Calculated properties

InSbO3 [Pna21, orthorhombic]; PBEsol+D3(BJ) (remark: doubtful: it includes the strain energy of another functional's geometry); energy of formation -1.42 eV per atom
TiNi2B2 [I4/mmm]; r2SCAN meta-GGA; volume 9.4 Å³ per atom
Ru2Al3 [I4/mmm, tetragonal]; HSE06 hybrid DFT; density of states within about 0.2 eV of the Fermi level 0.189 states/eV per atom
Ti2TaMo3 [Pm, monoclinic]; HSE06 hybrid DFT; computed band gap 0.00 eV
Sr3CaSn2O8 [Pm, monoclinic]; rigid-ion Morse (force field); bulk modulus 107 GPa
Cd2Si3GeO10 [P-1, triclinic]; HSE06+BSE; refractive index at 589 nm with excitons 1.927
Ni2Ga2Si [P-3m1, trigonal]; HSE06 hybrid DFT (remark: without LO-TO splitting); top optical phonon 328 cm⁻¹
Zr4B2TeSe [P-6m2]; AM05; energy of formation -0.99 eV per atom
Zr3Nb3N4 [R32, rhombohedral]; SG4; density of states within about 0.2 eV of the Fermi level 0.514 states/eV per atom
Cd2Hg2ZnS5 [R3m], -1.5% biaxial strain in the (0001) plane; PET-OMAD-S (machine-learned potential); lowest optical phonon at the zone centre (negative if imaginary) 20.20 cm⁻¹
Ca2SnSe3 [P-3m1, trigonal]; WC; mean electron mass 0.22 electron masses
Ag3In2GaO6 [C2/m]; DFT-LDA (remark: doubtful); hole mass (harmonic mean over directions) 0.648 m_e
NbV2In3 [C2/m, monoclinic]; DFT-LDA; density of states within about 0.2 eV of the Fermi level 0.826 states/eV per atom
SrAgRhH6 [F-43m, cubic]; r2SCAN meta-GGA; static permittivity 14.3
IrPtAl2 [Cmme, orthorhombic]; r2SCAN meta-GGA; energy of formation -0.91 eV per atom
RhPt3 [P4/mmm]; SevenNet-l3i5 (machine-learned potential); energy relative to the Pm-3m structure 18.25 meV/atom